{"formula": "AsTeCl", "sg": "P3m1, no. 156", "xc": "r2SCAN+rVV10", "volume [Å³ per atom]": 26.7}
{"formula": "Ru3Sc3P2N", "sg": "P-62m, no. 189", "xc": "GGA-PBE", "volume [Å³ per atom]": 14.2}